| crystal | symmetry | case | method | density of states within about 0.4 eV of the Fermi energy [states/eV per atom] |
|---|---|---|---|---|
| Al₃CuNiPt | P3m1, #156 | - | HSE06 hybrid DFT | 0.213 |
| 3R-tantalum(IV) selenide | R3m, #160 | Bi_{Ta}, Bi doping level: 11.1% | optB88-vdW | 0.550 |